First-principles data

With ωB97X-D3(BJ), we obtain for gaseous V(NtBu)Cl3⁺ (doublet, cation of: (tert-butylimido)trichlorovanadium) (remark: the ion is at best metastable) a r(V-N) of 1.678 angstrom, a shortest central atom–ligand distance d(V–Cl) of 2.076 angstrom, a maximum centre-to-ligand V–Cl distance of 2.093 angstrom, a smallest ∠(Cl–V–Cl) of 111 °, a largest Cl–V–Cl bond angle of 117 ° and a smallest Cl–V–N bond angle of 104 °.